Computed values

Pb substituting for Ga in Ga2Te5 (I4/m) (1 in 16) was studied in HSE06, where its substitution energy E_sub equals 1.16 eV.

The (11-20) surface of La2AsSb (P63/mmc) (11.0 Å film) was studied in r²SCAN+rVV10, where its calculated Eg equals 0.00 eV.

A neutral Hf vacancy (site 3 of 3) in Hf3Sn2Se5Te5 (P1) (30-atom cell, from the pure elements) was studied in vdW-DF3-opt2 (remark: doubtful: it includes the strain energy of another functional's geometry), where its E_f equals 4.27 eV.

the (10-10) Al6 Fe1 Ga2 surface (P-62m, no. 189) (6.1 Å thin film) was studied in r²SCAN, where its mean distance to the closest neighbouring atom equals 2.533 angstrom, its film thickness (nucleus to nucleus) equals 4.414 angstrom and its min. internuclear distance equals 2.449 angstrom.

As1 Cd1 Ga1 Se1 (R3m, no. 160) was studied in r²SCAN, where its volume equals 25.5 A^3/atom.

Within r²SCAN, a neutral missing Ta atom in N3 Nb1 Ta2 (P6_3/mmc, no. 194) (48-atom cell, chemical potentials of the pure elements) is found to have an E_f of 2.58 eV.

As substituting for Ni in BaNiO3 (P63mc) (1 in 6) was studied in DD-r²SCANH, where its calculated max. energy gap near EF equals 2.209 eV, its calculated HOMO-LUMO energy gap ΔEHL equals 0.000 eV, its net spin magnetisation per cell equals 1 Bohr magnetons and its largest local magnetic moment (spin contribution) equals 0.891 Bohr magnetons.

Within PBEsol, Nb8NiPt3 (I4mm) is found to have a volume of 16.4 A^3/atom.

the (010) Ca1 O3 surface (Aea2, no. 41) (9.1 Å thin film) was studied in HSE06, where its conduction band minimum below the vacuum level equals 1.20 eV.

Within HSE06, Au5Sn (R32) is found to have an average DOS within approximately ±0.4 eV of the Fermi level of 0.230 states/eV per atom.

Within HISS, the (11-20) Fe1 La1 O3 surface (R-3c, no. 167) (10.9 Å thin film) is found to have a net spin moment of 0.80 Bohr magnetons per atom.

the (001) Ca1 Mg1 S2 surface (Cmcm, no. 63) (10.9 Å thin film) was studied in SG4, where its ionization energy equals 5.02 eV.

the (100) Al1 Si2 Zr2 surface (Immm, no. 71) (5.8 Å thin film) was studied in r²SCAN+SOC, where its electron work function equals 4.25 eV.

Within PBEsol, the (100) N1 Ta1 W1 surface (P4/nmm, no. 129) (4.6 Å thin film) is found to have an electron work function of 4.18 eV.

Within HSE03, a two-dimensional structure of ordered Hf0.75Ti0.25SSe (Cm, no. 8) (2 monolayers) is found to have a CBM effective mass of 0.48 m₀.

Bi at the Te position in ordered Mg0.25Zn0.75Se0.75Te0.25 (P3m1, no. 156) (substitution level 1/4) was studied in optB88-vdW (remark: doubtful: the moment doesn't fit the electron count, so bands are partly filled on this k-mesh), where its net spin magnetisation per cell equals 0.555 Bohr magnetons and its largest local magnetic moment (spin contribution) equals 0.244 Bohr magnetons.

Cu1 Ni2 Ti1 (P4/mmm, no. 123) was studied in r²SCAN, where its a-axis length equals 3.040 angstrom and its unit-cell edge length c equals 5.195 angstrom.

Ni1 Sc6 Zn5 (Cmmm, no. 65) was studied in r²SCAN, where its a-axis length equals 4.671 angstrom, its b-axis length equals 13.99 angstrom and its unit-cell edge length c equals 6.596 angstrom.

the (110) Bi1 Ca1 Cu1 surface (F-43m, no. 216) (4.7 Å thin film) was studied in PBEsol, where its conduction band minimum below the vacuum level equals 2.90 eV.

WC-type VC was studied in r²SCAN-L, where its net spin moment equals 0.38 Bohr magnetons per atom.

A sheet of BiSbSeTe2 was studied in HSE06, where its conduction band minimum below the vacuum level equals 4.41 eV.

Within HISS, Cr6 Ge6 Sc1 (P6/mmm, no. 191) is found to have a calculated Eg of 0.00 eV.

Within r²SCAN, a neutral missing As atom (site 1 of 3) in As2 Ga3 N1 (Pmm2, no. 25) (24-atom supercell) is found to have a calculated HOMO-LUMO energy gap ΔEHL of 0.000 eV.

the (001) La2 Rh2 Zn1 surface (C2/c, no. 15) (3.8 Å thin film) was studied in PET-OMAD-S (machine-learned potential), where its surface formation energy equals 1.24 J m⁻².